In4TeSe2S (R3m); MACE-MPA-0+D3(BJ) (machine-learned potential); stiffness matrix element C44: 7.20 GPa; VRH Poisson's ratio: 0.280
Ca2V2CrO8 (C2/m); PBE+U; volume: 12.3 Å^3/atom